crystal  symmetry  case  method  remark  result
La3AgGeS7  P63  -  r2SCAN  -  one-dimensional rms displacement of Ag atoms at 298 K 0.113 Å; one-dimensional rms displacement of La atoms at 298 K 0.088 Å; one-dimensional rms displacement of Ge atoms at 298 K 0.085 Å; one-dimensional rms displacement of S atoms at 298 K 0.094 Å
BaCuScTe2Se  Cmcm  -  r²SCAN+rVV10 and r²SCAN  -  average LO phonon energy 23 meV
ordered Mg0.8Hg0.2S  R3m  -  r2SCAN  -  highest linear electro-optical (Pockels) coefficient 5.72 pm/V; largest EO figure of merit n³r 55.3 pm/V; max. EO figure of merit n³r/εr (εr parallel to the field) 6.45 pm/V
CaFeTeO6  P312  -  r²SCAN+U  Force constants that were fitted to randomly displaced supercells do give a clearly imaginary mode, which these waves may have missed  rms displacement of Ca along c at 298 K 0.079 Å; root-mean-square displacement of calcium perpendicular to the c axis at 298 K 0.092 Å; rms displacement of Fe along c at 298 K 0.085 Å; root-mean-square displacement of iron perpendicular to the c axis at 298 K 0.066 Å; rms displacement of Te along c at 298 K 0.078 Å; root-mean-square displacement of tellurium perpendicular to the c axis at 298 K 0.062 Å
SrTeS3  Pna2_1  -  r²SCAN+rVV10 and r²SCAN  -  elastic stiffness C11 56.2 GPa; elastic stiffness C12 22.5 GPa; elastic stiffness C13 22.6 GPa; elastic stiffness C22 42.0 GPa; elastic stiffness C23 22.7 GPa; elastic stiffness C33 57.5 GPa
Ba3ZnON2  P4/mmm  -  r2SCAN  -  frequency of the strongest IR mode 650 cm^-1; IIR of the strongest band 1730 km/mol; total infrared absorption intensity 6595 km/mol; highest polar LO phonon frequency 719 cm^-1
rock-salt tin telluride  -  hole carriers  r²SCAN + spin-orbit coupling  The undoped crystal's own electrons and holes change the coefficient by 10 μV/K or more up to 10¹⁸ per cm³ at 300 K, up to 10¹⁹ at 600 K and up to 10²⁰ at 900 K, and the second set's often at heavier doping and lower temperature too. Those values hang on the gap, and on giving electrons and holes the same relaxation time. r2SCAN usually makes a gap too narrow. HSE06 gives these bands a gap of 0.06 eV  maximum power factor divided by relaxation time at 300 K 50 ×10¹⁰ W/(m K² s); maximum power factor divided by relaxation time at 600 K 110 ×10¹⁰ W/(m K² s); maximum power factor divided by relaxation time at 900 K 170 ×10¹⁰ W/(m K² s)
Bi4In2S9  P-3c1  -  HSE06 + spin-orbit coupling  -  relaxation-time-normalized electrical conductivity of the undoped crystal at 600 K 0.00073 ×10¹⁸ per Ω m s; relaxation-time-normalized electrical conductivity of the undoped crystal at 900 K 0.021 ×10¹⁸ per Ω m s
AgRhF5  C2/c  -  PBEsol+U  -  highest polar LO phonon frequency 672 cm^-1
ordered W0.5Mo0.5O3  R3m  -  r2SCAN  -  powder d_eff 32.2 pm/V; d_max for E(2ω) ∥ E(ω) 43.0 pm/V; Miller's delta 0.445 pm/V
rhombohedral antimony telluride  R-3m  hole carriers  HSE06 + spin-orbit coupling  -  thermopower at 900 K for a doping level of 1e+18 cm⁻³ 35 uV/K; thermopower at 900 K for a doping level of 1e+19 cm⁻³ 119 uV/K; thermopower at 900 K for a doping level of 1e+20 cm⁻³ 212 uV/K; thermopower at 900 K for a doping level of 1e+21 cm⁻³ 86 uV/K
D022 TiAl3  I4/mmm  -  r2SCAN  -  vibrational free energy F_vib at T = 50 K 49 meV atom⁻¹; vibrational free energy F_vib at T = 100 K 48 meV atom⁻¹; vibrational free energy F_vib at T = 200 K 39 meV atom⁻¹; vibrational free energy F_vib at T = 298 K 21 meV atom⁻¹; vibrational free energy F_vib at T = 600 K -74 meV atom⁻¹; vibrational free energy F_vib at T = 1000 K -259 meV atom⁻¹
Bi2O2(SeO4)  Ccce  conduction-band electrons  HSE06 + spin-orbit coupling  -  thermopower at 600 K for a doping level of 1e+18 cm⁻³ -525 uV/K; thermopower at 600 K for a doping level of 1e+19 cm⁻³ -328 uV/K; thermopower at 600 K for a doping level of 1e+20 cm⁻³ -149 uV/K; thermopower at 600 K for a doping level of 1e+21 cm⁻³ -35 uV/K
ZnIn2GeN4  I-42m  -  r²SCAN + spin-orbit coupling  The undoped crystal's own electrons and holes change the coefficient by 10 μV/K or more up to 10¹⁹ per cm³ at 900 K, and the second set's often at heavier doping and lower temperature too. Those values hang on the gap, and on giving electrons and holes the same relaxation time. r2SCAN usually makes a gap too narrow. HSE06 gives these bands a gap of 1.54 eV  undoped conductivity σ along lattice vector a divided by scattering time τ at 600 K 0.0042 ×10¹⁸ per Ω m s; undoped conductivity σ along lattice vector a divided by scattering time τ at 900 K 0.099 ×10¹⁸ per Ω m s; undoped electrical conductivity over relaxation time along the c axis at 600 K 0.0039 ×10¹⁸ per Ω m s; undoped electrical conductivity over relaxation time along the c axis at 900 K 0.092 ×10¹⁸ per Ω m s
MgFeCrO4  Imma  -  r²SCAN+U  -  vibrational free energy F_vib at T = 50 K 73 meV atom⁻¹; vibrational free energy F_vib at T = 100 K 73 meV atom⁻¹; vibrational free energy F_vib at T = 200 K 67 meV atom⁻¹; vibrational free energy F_vib at T = 298 K 55 meV atom⁻¹; vibrational free energy F_vib at T = 600 K -17 meV atom⁻¹; vibrational free energy F_vib at T = 1000 K -167 meV atom⁻¹
SrGaSbO  P6_3mc  conduction-band electrons  r²SCAN + spin-orbit coupling  -  thermopower at 900 K for a doping level of 1e+18 cm⁻³ -682 uV/K; thermopower at 900 K for a doping level of 1e+19 cm⁻³ -489 uV/K; thermopower at 900 K for a doping level of 1e+20 cm⁻³ -294 uV/K; thermopower at 900 K for a doping level of 1e+21 cm⁻³ -119 uV/K